The N-Zn pair (N_O–Zn_Ga) in monoclinic Ga2O3 was studied in PBE0, where its transition level ε(3+/2+) measured from the VBM equals 1.66 eV, its transition level ε(0/1−) measured from the VBM equals 2.56 eV and its transition level ε(1−/2−) measured from the VBM equals 3.53 eV. Within r²SCAN with HSE06 band edges, F on O's site in SrTiO3 in P4mm (site 1b at 0.5 0.5 0.02) (remark: By its imaginary polar vibration the perfect crystal would distort at 0 K, and these numbers are for the undistorted form) is found to have a transition level ε(1+/0) measured from the VBM of 3.36 eV and a transition level ε(1+/0) measured down from the CBM of 0.00 eV.